[r²SCAN] amorphous-phase Ga₂O₃, O atom (bonded to 3 Ga; 2.93 Å from the defect) at interstitial H (charge +1; as a hydroxyl; nearest metals Ga at 2.3 Å, Ga at 2.6 Å, Ga at 2.7 Å, Ga at 2.8 Å and Ga at 2.9 Å) (remark: not checked against measurements; a learned potential made the glass; includes a lasting rearrangement of the glass; without the cell's charged background, about 0.2 eV higher per unit of positive charge; with the core hole its sign may differ): O 1s BE shift (initial state only) vs. mean O BE of the defect-free film = 0.08 eV, initial-state O 1s core-level shift (CLS) from the same atom's binding energy in the pristine structure = 0.44 eV
[ωB97M-V/SMD//B3LYP-D4 with no outer waters] [InCl₂(OH)(H₂O)₃](aq), octahedral, singlet: HOMO energy level (E_HOMO) = -10.148 eV, energy of the lowest unoccupied molecular orbital (which may be diffuse) = 0.130 eV, solvation energy from a continuum solvent model = -194.2 kJ/mol, magnitude of the dipole moment = 15.47 D
[GGA-PBEsol] polar orthorhombic (Pca21) Hf0.5Zr0.5O2, (111) film at 0% biaxial strain, one quasi-random Hf16Zr16O64 cell (remark: not checked against measurements): ⟨ε^S⟩, static relative permittivity = 24.2, out-of-plane static dielectric constant at fixed strain = 24.3, mean electronic dielectric constant = 5.33, static dielectric tensor component ε11 at fixed strain, with 1 along the long axis a = 21.3, static dielectric constant along b at fixed strain = 26.8, static relative permittivity εr along the polar c-axis at constant strain = 24.6
[a collision-limit estimate on PBE0-D3(BJ) with Lindemann falloff] gas-phase reaction AlH2(iPr-amd) → AlH2 + iPr-amd, iPr-amd: N,N'-diisopropylacetamidinate (remark: not checked against measurements): log₁₀ kub (s⁻¹), upper bound at T = 300 °C and p(N₂) = 100 Pa = -25.4